Formula & Symmetry & Theory & Result \\
\hline
Pt$_6$MoTa & Pmm2, orthorhombic & r²SCAN & electrons per atom (filled shells, Ta 5d) 3.8; band centre from the Fermi level (filled shells, Ta 5d) -3.76 eV; electrons per atom (filled shells, Mo 4d) 5.1; band centre from the Fermi level (filled shells, Mo 4d) -3.28 eV; electrons per atom (filled shells, Pt 5d) 8.9; band centre from the Fermi level (filled shells, Pt 5d) -3.93 eV \\
YMnRh$_{2}$ & Fm$\bar{3}$m & r²SCAN & electrons per atom (filled shells, Y 4d) 2.2; band centre from the Fermi level (filled shells, Y 4d) -2.74 eV; electrons per atom (filled shells, Mn 3d) 5.4; band centre from the Fermi level (filled shells, Mn 3d) -2.87 eV; electrons per atom (filled shells, Rh 4d) 8.5; band centre from the Fermi level (filled shells, Rh 4d) -2.22 eV \\
K$_2$CsSbF$_6$ & R3, rhombohedral & r²SCAN & electrons per atom (filled shells, Cs 5p) 5.9; band centre from the valence band top (filled shells, Cs 5p) -6.69 eV; electrons per atom (filled shells, K 3p) 6.0; band centre from the valence band top (filled shells, K 3p) -11.50 eV; electrons per atom (filled shells, Sb 5s) 1.6; band centre from the valence band top (filled shells, Sb 5s) -5.41 eV \\
Zn$_2$Ni$_5$Fe & I4/mmm, tetragonal & r²SCAN & electrons per atom (filled shells, Fe 3d) 6.6; band centre from the Fermi level (filled shells, Fe 3d) -3.63 eV; electrons per atom (filled shells, Ni 3d) 8.9; band centre from the Fermi level (filled shells, Ni 3d) -2.18 eV; electrons per atom (filled shells, Zn 3d) 10; band centre from the Fermi level (filled shells, Zn 3d) -7.58 eV \\
Na15Sn4 & I-43d & r²SCAN & electrons per atom (filled shells, Sn 5s) 1.7; band centre from the Fermi level (filled shells, Sn 5s) -6.40 eV; electrons per atom (filled shells, Sn 5p) 3.9; band centre from the Fermi level (filled shells, Sn 5p) -0.84 eV \\
Au$_4$Sb & Imma, orthorhombic & r²SCAN & electrons per atom (filled shells, Au 5d) 9.7; band centre from the Fermi level (filled shells, Au 5d) -4.41 eV; electrons per atom (filled shells, Sb 5s) 1.9; band centre from the Fermi level (filled shells, Sb 5s) -9.27 eV; electrons per atom (filled shells, Sb 5p) 3.4; band centre from the Fermi level (filled shells, Sb 5p) -4.15 eV \\
GdLiSi$_2$ & Pnma, orthorhombic & r²SCAN & electrons per atom (filled shells, Gd 5d) 2.3; band centre from the Fermi level (filled shells, Gd 5d) -2.71 eV; electrons per atom (filled shells, Gd 4f) 7.0; band centre from the Fermi level (filled shells, Gd 4f) -5.56 eV; electrons per atom (filled shells, Si 3p) 3.1; band centre from the Fermi level (filled shells, Si 3p) -3.30 eV \\
AlSbO$_4$ (aluminium antimonate) & Pnc2, orthorhombic & r²SCAN & electrons per atom (filled shells, Al 3p) 0.7; band centre from the valence band top (filled shells, Al 3p) -3.94 eV; electrons per atom (filled shells, Sb 5s) 0.7; band centre from the valence band top (filled shells, Sb 5s) -8.57 eV; electrons per atom (filled shells, Sb 5p) 1.1; band centre from the valence band top (filled shells, Sb 5p) -5.21 eV \\
GaNiCu$_2$S$_4$ & I$\bar{4}$2m, tetragonal & r²SCAN & electrons per atom (filled shells, Ga 4p) 1.7; electrons per atom (filled shells, S 3p) 4.8; band centre from the Fermi level (filled shells, S 3p) -3.91 eV \\
ZrPbK$_2$S$_4$ & P2/m, monoclinic & r²SCAN+rVV10 & electrons per atom (filled shells, K 3p) 6.0; band centre from the valence band top (filled shells, K 3p) -14.08 eV; electrons per atom (filled shells, Pb 6s) 1.9; band centre from the valence band top (filled shells, Pb 6s) -6.87 eV; electrons per atom (filled shells, Pb 6p) 1.6; electrons per atom (filled shells, Zr 4d) 2.5 \\
Pd$_{20}$Ba$_3$O$_{40}$ & Cm, monoclinic & r²SCAN & electrons per atom (filled shells, Ba 5p) 5.9; band centre from the Fermi level (filled shells, Ba 5p) -12.49 eV; electrons per atom (filled shells, Pd 4d) 7.9; band centre from the Fermi level (filled shells, Pd 4d) -4.64 eV; electrons per atom (filled shells, O 2p) 4.8; band centre from the Fermi level (filled shells, O 2p) -4.55 eV \\
Zn$_6$AgPd$_5$ & Cmmm, orthorhombic & r²SCAN & electrons per atom (filled shells, Pd 4d) 9.6; band centre from the Fermi level (filled shells, Pd 4d) -3.39 eV; electrons per atom (filled shells, Ag 4d) 9.8; band centre from the Fermi level (filled shells, Ag 4d) -5.63 eV; electrons per atom (filled shells, Zn 3d) 10; band centre from the Fermi level (filled shells, Zn 3d) -7.63 eV \\
Ga$_2$ZnMn$_3$ & P4/mmm, tetragonal & r²SCAN & electrons per atom (filled shells, Ga 4p) 2.6; band centre from the Fermi level (filled shells, Ga 4p) -3.85 eV \\
NiY$_6$As$_2$ & P$\bar{6}$2m, hexagonal & r²SCAN & electrons per atom (filled shells, As 4p) 3.9; band centre from the Fermi level (filled shells, As 4p) -3.35 eV \\
HgAg$_2$SeI$_2$ & Cmc2$_1$, orthorhombic & r²SCAN+rVV10 & electrons per atom (filled shells, Ag 4d) 9.9; band centre from the valence band top (filled shells, Ag 4d) -2.89 eV; electrons per atom (filled shells, Hg 5d) 9.9; band centre from the valence band top (filled shells, Hg 5d) -6.67 eV; electrons per atom (filled shells, Se 4p) 4.8; band centre from the valence band top (filled shells, Se 4p) -2.74 eV \\
C$_{13}$H$_{16}$O$_4$ & P2$_1$, monoclinic & r²SCAN+rVV10 & electrons per atom (filled shells, C 2p) 2.8; band centre from the valence band top (filled shells, C 2p) -4.59 eV; electrons per atom (filled shells, H 1s) 0.7; band centre from the valence band top (filled shells, H 1s) -4.83 eV; electrons per atom (filled shells, O 2p) 4.5; band centre from the valence band top (filled shells, O 2p) -3.73 eV \\
Ni$_2$Co & Pnma, orthorhombic & r²SCAN & electrons per atom (filled shells, Co 3d) 7.7; band centre from the Fermi level (filled shells, Co 3d) -3.02 eV; electrons per atom (filled shells, Ni 3d) 8.8; band centre from the Fermi level (filled shells, Ni 3d) -2.43 eV \\
C$_6$H$_6$MnO$_6$S & Pnma, orthorhombic & r²SCAN+rVV10 & electrons per atom (filled shells, O 2p) 4.8; band centre from the valence band top (filled shells, O 2p) -5.09 eV; electrons per atom (filled shells, S 3p) 3.7; band centre from the valence band top (filled shells, S 3p) -4.16 eV \\
AgAuNb2S4 & P-3m1 & r²SCAN & electrons per atom (filled shells, Ag 4d) 9.8; band centre from the Fermi level (filled shells, Ag 4d) -4.84 eV; electrons per atom (filled shells, Au 5d) 9.6; band centre from the Fermi level (filled shells, Au 5d) -4.00 eV; electrons per atom (filled shells, Nb 4d) 4.2; band centre from the Fermi level (filled shells, Nb 4d) -3.21 eV \\
RhNiCoTa & Pmmm, orthorhombic & r²SCAN & electrons per atom (filled shells, Ta 5d) 3.9; band centre from the Fermi level (filled shells, Ta 5d) -3.67 eV; electrons per atom (filled shells, Co 3d) 7.8; band centre from the Fermi level (filled shells, Co 3d) -2.17 eV; electrons per atom (filled shells, Ni 3d) 8.8; band centre from the Fermi level (filled shells, Ni 3d) -2.39 eV \\
NpPt6B2 & P6/mmm & r²SCAN & electrons per atom (filled shells, Np 6d) 2.2; band centre from the Fermi level (filled shells, Np 6d) -3.65 eV; electrons per atom (filled shells, Np 5f) 4.1; band centre from the Fermi level (filled shells, Np 5f) -0.90 eV; electrons per atom (filled shells, Pt 5d) 8.9; band centre from the Fermi level (filled shells, Pt 5d) -3.87 eV \\
PdCoSc$_2$ & P4/mmm, tetragonal & r²SCAN & electrons per atom (filled shells, Sc 3d) 1.9; band centre from the Fermi level (filled shells, Sc 3d) -2.15 eV; electrons per atom (filled shells, Co 3d) 7.9; band centre from the Fermi level (filled shells, Co 3d) -2.09 eV; electrons per atom (filled shells, Pd 4d) 9.3; band centre from the Fermi level (filled shells, Pd 4d) -3.70 eV \\
RhZr$_5$Sb$_3$ & P6$_3$/mcm, hexagonal & r²SCAN & electrons per atom (filled shells, Zr 4d) 3.2; band centre from the Fermi level (filled shells, Zr 4d) -2.16 eV; electrons per atom (filled shells, Rh 4d) 8.3; band centre from the Fermi level (filled shells, Rh 4d) -2.82 eV; electrons per atom (filled shells, Sb 5s) 1.5; band centre from the Fermi level (filled shells, Sb 5s) -10.29 eV \\
GaRuCoMn & F$\bar{4}$3m, cubic & r²SCAN & electrons per atom (filled shells, Mn 3d) 5.6; band centre from the Fermi level (filled shells, Mn 3d) -2.54 eV; electrons per atom (filled shells, Co 3d) 7.9; band centre from the Fermi level (filled shells, Co 3d) -1.83 eV; electrons per atom (filled shells, Ru 4d) 7.5; band centre from the Fermi level (filled shells, Ru 4d) -2.46 eV \\